Computed values

DFT (r2SCAN) predicts that the CdTe(110)–MoIr interface has a specific interface energy γi of 1.56 J m⁻².
DFT (r2SCAN) gives the BAs(001)–Er3Si5 interface a specific interface energy γi of 0.29 J m⁻².
DFT (r2SCAN) predicts that the Si(001)–Ta interface has a specific interface energy γi of -0.20 J m⁻².
DFT (r2SCAN) predicts that the 3C-SiC(110)–RuO2 interface has a specific interface energy γi of -4.93 J m⁻².
DFT (r2SCAN) predicts that the 6H-SiC(000-1)–Mg5Ga2 interface has a specific interface energy γi of 1.26 J m⁻².
DFT (r2SCAN) gives the BP(001)–Ru interface a specific interface energy γi of 1.25 J m⁻².
DFT (r2SCAN) gives Rh3Te2 on InP(001) a specific interface energy γi of 0.25 J m⁻².
DFT (r2SCAN) predicts that PdSi on Si(001), with segregated Sb has a specific interface energy γi of 1.00 J m⁻².
DFT (r2SCAN) gives the GaP(001)–Pd3B interface a specific interface energy γi of 0.48 J m⁻².
DFT (r2SCAN) gives Ni3B on GaP(110) a specific interface energy γi of 0.74 J m⁻².
DFT (r2SCAN) predicts that Eu on AlSb(001) has a specific interface energy γi of -2.34 J m⁻².
DFT (r2SCAN) predicts that CaSn3 on ZnO(0001) has a specific interface energy γi of -1.68 J m⁻².